First-principles data

1. wadsleyite (Mg2SiO4), Bi incorporated on the Si sublattice, 1/4 substitution: HSE06 calculated widest gap near the Fermi level 3.081 eV, calculated gap between filled and empty levels 1.140 eV, net spin moment of the cell 1 μB, largest spin moment on one atom 0.282 μB [measured: undoped Mg2SiO4 (forsterite, Pnma): band gap = 8.8 eV]
2. hexagonal CaY2Cu6 (space group P6/mmm, no. 191): PBEsol formation energy -0.16 eV/atom
3. 2H-MoS2 (space group P63/mmc), K substituting for Mo, 1 in 8: PBEsol calculated gap between filled and empty levels 0.000 eV
4. tetragonal Ag2CuSnS4 (space group I-4, no. 82): PET-OMat-S (machine-learned potential) elastic constant C44 20.67 GPa, Poisson's ratio (Hill average) 0.382